Calculated properties

r2SCAN predicts that SiGe<sub>5</sub>N<sub>8</sub> (#6) has an energy of mixing from Si3N4 and Ge3N4 in the P63/m structure of 10.13 meV/atom. SevenNet-l3i5 (machine-learned potential) predicts that Si<sub>3</sub>Ge<sub>3</sub>N<sub>8</sub> (#6) has an energy of mixing from Si3N4 and Ge3N4 in the P63/m structure of 22.02 meV/atom.